| formula | symmetry | system | theory | remark | result |
|---|---|---|---|---|---|
| Cu3 P1 S4 | P$\bar{4}$3m, No. 215 | neutral sulfur interstitial (S$_{\mathrm{i}}$), supercell size: 32 atoms | AM05 | - | density of states within about 0.4 eV of the Fermi level 0.373 states/eV per atom |
| Nb2 Pd9 Y1 | I4/mmm, No. 139 | zinc incorporated on the palladium sublattice (Zn$_{\mathrm{Pd}}$) (site 1 of 4), substituted fraction x = 1/18 | PET-OMat-S (machine-learned potential) | - | substitution energy 0.52 eV |
| In3GaAsSb3 | R3m | (11-20) surface, 11.2 Å film | DFT (r2SCAN) | - | ionization energy 4.80 eV |
| Cd5 S4 Te1 | I$\bar{4}$m2, No. 119 | (100) surface plane, 8.5 Å slab | PET-MAD-S 1.6 (machine-learned potential) | - | surface energy 0.38 J/m2 |
| S1 Sb2 Te2 | Cm, No. 8 | neutral sulfur interstitial (S$_{\mathrm{i}}$), supercell size: 30 atoms | DFT-PBEsol | - | calculated gap between filled and empty levels 0.076 eV |
| Br3 Ca2 Cl4 Cs4 I1 | Amm2, No. 38 | - | MACE-MPA-0 (machine-learned potential) | - | formation energy -2.18 eV/atom |
| cubic Hf3N4 | I-43d | Cu substituting for Hf, 1 in 12 | mBEEF | doubtful: it includes the strain energy of another functional's geometry | substitution energy 7.66 eV |
| Ba1 Ca3 Pd1 | Pm$\bar{3}$m, No. 221 | neutral vacant palladium site (Vac$_{\mathrm{Pd}}$), 40-atom cell, μ$_{i}$ = μ$_{i}$(pure element) | hybrid DFT (HSE06) | doubtful: it includes the strain energy of another functional's geometry | formation energy 1.64 eV |
| Al2 B1 Ga1 Li4 Se8 | C2, No. 5 | - | DFT (r2SCAN) | - | volume 21.8 Å³/atom |
| Ga1 La2 Pt3 Si4 | C222, No. 21 | barium incorporated on the lanthanum sublattice (Ba$_{\mathrm{La}}$), substituted fraction x = 1/6 | DFT-PBEsol | - | density of states within about 0.4 eV of the Fermi level 0.352 states/eV per atom |
| Mo3 N6 Ti1 Zr2 | P312, No. 149 | neutral vacant molybdenum site (Vac$_{\mathrm{Mo}}$) (site 1 of 3), 36-atom cell, μ$_{i}$ = μ$_{i}$(pure element) | r2SCAN+D3(BJ) | - | formation energy 1.57 eV |
| Al1 Co1 | P2$_{1}$3, No. 198 | (001) surface plane, 6.8 Å slab | DFT (LDA) | doubtful: it includes the strain energy of another functional's geometry | surface energy 2.46 J/m2 |
| In1 N6 Sc4 Y1 | P3m1, No. 156 | neutral indium-on-scandium antisite (In$_{\mathrm{Sc}}$) (site 1 of 4), supercell size: 36 atoms | RS-DDH | - | calculated widest gap near the Fermi level 1.321 eV; calculated gap between filled and empty levels 1.321 eV |
| Al3 Cu7 | C2/m, No. 12 | (100) surface plane, 19.2 Å slab | DFT (r2SCAN) | - | density of states within about 0.2 eV of the Fermi level 0.288 states/eV per atom |
| Hf1 Mn1 Si2 V1 | C2/m, No. 12 | - | DFT (r2SCAN) | - | bulk modulus 154 GPa |
| Ac2 Co1 Cu1 O6 | C2/m, No. 12 | neutral vacant copper site (Vac$_{\mathrm{Cu}}$), supercell size: 40 atoms | hybrid DFT (HSE06) | doubtful | net spin moment of the cell 9 μB |